Crystal	System	Method	Remark	Result
the reaction CH3CH2OH* → CH3CH2O* + H* on Rh(111) precovered with 1.9 (EtCp) per nm²	1.57 nm² cell	rev-vdW-DF2	this method missed its lab check on clean surfaces' barriers; any barrier to entering the layer is left out	energy of the transition state relative to the gas-phase reactant 0.05 eV
amorphous multicomponent oxide with In, Ga and Zn cations in a mole ratio of 2:1:3	O atom (neighbours Zn at 1.83 Å (which has 4 O), Zn at 1.87 Å (4 O), In at 2.08 Å (5 O)), sample 7, generated by quenching, no defect introduced, smeared by 1 eV, energy axis anchored to the peak position measured for ZnO	r2SCAN with half a core hole	such values missed their lab check; a learned potential made the glass	onset of the O K-edge absorption (where the cross-section reaches 0.25 Mb) 531.64 eV; centroid of the O K-edge absorption (over 528 to 548 eV) 539.03 eV; peak energy of the O K-edge absorption (1st of 4 peaks) 533.9 eV; peak energy of the O K-edge absorption (2nd of 4 peaks) 537.1 eV; peak energy of the O K-edge absorption (3rd of 4 peaks) 540.1 eV; peak energy of the O K-edge absorption (4th of 4 peaks) 543.6 eV
(101) surface of α-cristobalite SiO2 with NH2 at a coverage of 4.9 nm⁻²	Cl atom (in AlCl2; bonded to Al; one of 2 alike) of the adsorbed product of the step N-H* + AlCl3 → N-AlCl2* + HCl, adsorbed at an areal density of 0.61/nm²	HSE06 ΔSCF on r2SCAN+rVV10 geometries	not checked against measurements; one of several forms of this termination; the surface is metastable, as it has a lower form; the product may have lower forms	core-level Cl 2p3/2 binding-energy shift (relative to Cl bonded to Al in gaseous AlCl3) -3.08 eV
GaN	Au-on-Ga substitution, charge 0, spin 1, about Cs symmetry, nucleus: Ga with 4 N at 1.94 to 1.95 Å, 3.24 Å from the atom with the most spin, mean of 2 alike	DD-PBE0 on HSE06 geometries	the ground state is unsure; the isotropic part lacks core polarization	isotropic ⁶⁹Ga hyperfine coupling a -24.5 MHz; axial ⁶⁹Ga hyperfine coupling b (A∥ = a + 2b) -0.51 MHz
amorphous multicomponent oxide with In, Ga and Zn cations in a mole ratio of 10:1:1	In atom (neighbours O at 2.02, 2.10, 2.11, 2.12 and 2.33 Å; nearest metal In at 3.09 Å; 4.46 Å from the defect) at an O vacancy (charge +1; the missing O was bonded to 3 In; nearest metals In at 2.2 Å, In at 2.3 Å, In at 2.8 Å, Zn at 3.6 Å and In at 3.7 Å)	HSE06 on r2SCAN geometries	a learned potential made the glass; it may ionize in a larger cell; this form is never the stable one in HSE06	net s spin on the atom (in its PAW sphere) 0.003 electrons; net p spin on the atom (in its PAW sphere) 0.002 electrons; net d spin on the atom (in its PAW sphere) 0.001 electrons
4H-SiC:Se (P63mc, [Se] = 1.3×10²¹ cm⁻³, 2.78% of C sites)	periodic array of neutral dopants, site beside 4 Si (hexagonal), at the undoped r2SCAN lattice, lowest competing form, moved to the site beside 4 Si (quasi-cubic), site symmetry m	r2SCAN	not checked against measurements	energy relative to the preferred form with site symmetry m 0.22 eV; mean nearest-neighbor distance of Se 2.287 Å; shortest nearest-neighbor distance of Se 2.233 Å; longest nearest-neighbor distance of Se 2.441 Å; displacement of Se from the lattice site 0.12 Å
initially bare Al(100), after adsorbing 9.4 I per nm²	removal of one surface atom as AlI3(g), 1.27 nm² cell	r2SCAN+rVV10	not checked against measurements; a rebuilt layer, which a real surface needn't reach; an upper bound	removal energy (at the easiest site found, with any ligands taken from the surface) 1.73 eV
As substituting for Si at the Σ3 (111)[1-10] symmetric tilt grain boundary in diamond-cubic Si	charge 0, one solute atom per 1.16 nm²	PBEsol	not checked against measurements; a carrier is delocalized, so it depends on the cell's size	segregation energy from a substitutional site in bulk Si (negative if bound) (most stable site) -0.03 eV